Calculated properties

formula  symmetry  theory  remark  calculated band gap [eV]
TaNiS5  Cmcm  DFT-HSE06  -  0.00
Na3Ac2PuSe6  C2/m  DFT-HSE06  -  2.56
Tl2CaBr8  C2/m  r2SCAN+rVV10  -  1.59
Ag2Pt2US6  C2/m  DFT-HSE06  -  0.39
Cs2Sc2NpTe6  C2/m  DFT-HSE06  -  1.41
V2Fe3Ge2  R3m  DFT-HSE06  -  1.26
Sr3FeRhO7  I4mm  r2SCAN+U  -  0.00
K5NpS6  C2/m  DFT-HSE06  -  1.83
C14H13N3O4S  P-1  DFT-HSE06  -  2.80
K2CdPH  P2_1/m  DFT-HSE06  -  2.06
Rb2AgCuCl4  Fddd  DFT-HSE06  -  3.53
CsDyGeI6  P312  DFT-HSE06  4f levels left out  3.81
KAlP  C2/m  DFT-HSE06  -  1.11
VH2P3O10  P2_1/c  DFT-HSE06  -  3.38
C2H5O5P  P2_12_12_1  DFT-HSE06  -  7.25
KLi2PSe4  I-42m  DFT-HSE06  -  2.31